Simulation summary

formula  symmetry  functional  result
CoNiGeSi  Pmm2, orthorhombic  PBEsol  DOS near E_F (about ±0.2 eV) 0.514 states/eV per atom; average electron speed at the Fermi level 3.185 10⁵ m/s
LiCNi3  Pm-3m, cubic  LDA  DOS near E_F (about ±0.2 eV) 0.934 states/eV per atom; spin polarisation near the Fermi level 9.72 %; largest atomic spin magnetic moment 0.095 μB